DFT results

| Formula | Space group | System | Method | Remark | Result | experiment |
|---|---|---|---|---|---|---|
| orthorhombic hydrogen chloride | - | under an applied pressure of 1 GPa | r2SCAN+D3(BJ) | - | lowest optical phonon at the zone centre (negative if imaginary) 81.47 cm⁻¹ | - |
| rhombohedral Ga3Al2N3As2 | R3m | - | DFT (LDA) | doubtful: it includes the strain energy of another functional's geometry | formation energy -0.5 eV/atom | - |
| cubic ZrNiCuAl | F-43m | - | DFT (PBEsol) | - | formation energy -0.5 eV/atom | - |
| tetragonal Y2RuSi2 | P4/mbm | - | r2SCAN+rVV10 | - | theoretical band gap 0.0 eV | - |
| trigonal Sc2AlN3 | P-3m1 | -1% (0001) biaxial strain | DFT (r2SCAN) | - | energy relative to the unstrained cell 3.891 meV/atom; mean in-plane stress, positive in tension -5.731 GPa | - |
| PdSn2 | Pnnm | - | DFT (PBEsol) | - | bulk modulus 85 GPa | - |
| trigonal In3Al3P5Sb | P3m1 | - | r2SCAN+rVV10 | - | theoretical band gap 0.0 eV | - |
| Nb3CN2 | Amm2 | - | DFT (PBEsol) | - | elastic Debye temperature 675.6 K | - |
| tetragonal NaLiSeO4 | I-4 | - | DFT (r2SCAN) | - | formation energy -1.5 eV/atom | - |
| trigonal ordered HgSe0.625Te0.375 | P3m1 | - | DFT (r2SCAN) | without LO-TO splitting | highest zone-center phonon 171 cm-1 | - |
| tetragonal SrCu2P4 | I4/mmm | - | DFT (PBEsol) | - | elastic constant C33 110.0 GPa; elastic constant C44 23.56 GPa; Poisson's ratio (Hill average) 0.376; longitudinal speed of sound in a polycrystal 5.251 km/s; transverse speed of sound in a polycrystal 2.340 km/s; elastic Debye temperature 299.7 K | - |
| orthorhombic ordered Ge0.5Si4.5C | Pmm2 | uniaxially strained by +0.8% along [100] | GFN1-xTB (tight binding) | - | energy relative to the unstrained cell 0.560 meV/atom; uniaxial stress, positive in tension 1.297 GPa | - |
| Cu3Au-type Pt3Cd | - | -1.6% (001) biaxial strain | PET-MAD-S 1.6 (machine-learned potential) | without LO-TO splitting | highest zone-center phonon 194 cm-1 | - |
| trigonal indium(I) selenide | P-3m1 | same cell size and shape as In2Te | WC | - | density of states within about 0.2 eV of the Fermi level 0.238 states/eV per atom; mean Fermi velocity 5.839 10⁵ m/s | - |
| trigonal InGa2N2As | P3m1 | under an applied pressure of 15 GPa | DFT (PBEsol) | - | lowest optical phonon at the zone centre (negative if imaginary) 40.25 cm⁻¹ | - |
| Sn4SiGe3 | Cm | +1% uniaxial strain along [001], other dimensions held | DFT (PBEsol) | - | lowest optical phonon at the zone centre (negative if imaginary) 36.60 cm⁻¹ | - |
| KNCO | R3m | - | DFT (r2SCAN) | - | theoretical band gap 4.9 eV | - |
| hexagonal rhenium diboride | P63/mmc | - | SevenNet-l3i5 (machine-learned potential) | - | lowest optical phonon at the zone centre (negative if imaginary) -52.13 cm⁻¹ | - |
| tetragonal B4PAsSb2 | I-42m | +3% (001) biaxial strain | TM | - | energy relative to the unstrained cell 20.63 meV/atom; mean in-plane stress, positive in tension 7.091 GPa | - |
| monoclinic AuGeTe4 | C2/m | -1.2% (010) biaxial strain | hybrid DFT (HSE06) | - | volume 27 Å³/atom | - |
| CSe2 | Cmce | - | HSE06+D3 | doubtful: two programs disagree under rVV10 | lattice constant a 7.000 Å; lattice constant b 5.978 Å | - |
| trigonal selenium | - | -2% (0001) biaxial strain | PBEsol on HSE06 bands with spin–orbit coupling | - | electron mobility at 300 K (mean over directions) 425.5 cm²/(V s); electron mobility at 300 K (in the strained plane, on average) 288.1 cm²/(V s); electron mobility at 300 K (normal to the strained plane) 700.3 cm²/(V s); hole mobility at 300 K (mean over directions) 55.43 cm²/(V s); hole mobility at 300 K (in the strained plane, on average) 34.89 cm²/(V s); hole mobility at 300 K (normal to the strained plane) 96.50 cm²/(V s) | unstrained Se (P3121): electron mobility = 2 cm²/(V s) (293 K); unstrained Se (trigonal, P3121): hole mobility = 5 cm²/(V s) (approximate value) |
| cubic calcium scandate | Fd-3m | - | PET-MAD-S 1.6 (machine-learned potential) | - | shear modulus (Hill average) 53.88 GPa; Young's modulus (Hill average) 142.9 GPa; elastic constant C11 177.9 GPa; elastic constant C12 117.0 GPa; elastic constant C44 78.86 GPa; Poisson's ratio (Hill average) 0.327 | - |
| orthorhombic TiPtSi | Pnma | - | DFT (PBEsol) | - | bulk modulus 206 GPa | - |